Computed values

[r2SCAN] 4H-SiC in P63mc, interstitial Ir, 4H polytype, charge +3, atom: C with 4 Si at 1.92 to 2.02 Å and 1 Ir at 2.21 Å, 2.2 Å from the defect: Bader charge of C (ground state) = -2.35 e, change in the Bader charge of C (from the perfect crystal) = 0.38 e
[r2SCAN on r2SCAN+rVV10 geometries] bare (1̄11) surface of monoclinic ZrO₂, C atom (bonded to 3 H and Si; one of 3 alike) of intact adsorbed SiMe3(OMe), adsorption density 0.75 nm⁻² (remark: at best metastable, as a reacted form is lower): Bader charge of C (ground state) = -0.60 e, Bader charge of C (with the core hole, counting its charge) = -1.38 e, adsorbate's gain of Bader electrons with the core hole (which overstates the charge transfer) = 0.08, range of the initial-state C 1s shifts over the like atoms (highest less lowest) = 0.56 eV
[r2SCAN on r2SCAN+rVV10 geometries] pristine copper (100) substrate, C atom (bonded to 3 H and C; one of 2 alike) of intact adsorbed iPrOH, adsorption density 0.99 nm⁻²: Bader charge of C (ground state) = 0.04 e
[r2SCAN on r2SCAN+rVV10 geometries] (101) face of alpha-cristobalite SiO₂ carrying 4.9 hydroxyls per square nanometre as single silanols, C atom (in C2H6OSSb; bonded to 2 H, O and C) of the adsorbed product of the step O-Sb(OEt)2* + H2S → O-Sb(OEt)(SH)* + EtOH (earlier: Sb(OEt)3 binds at O-H and loses OEt as EtOH), adsorption density 0.61 nm⁻² (remark: the product may have lower forms; less sure, as electrons probably drifted into a level that the hole pulls down): Bader charge of C (with the core hole, counting its charge) = -0.56 e, adsorbate's gain of Bader electrons with the core hole (which overstates the charge transfer) = 0.10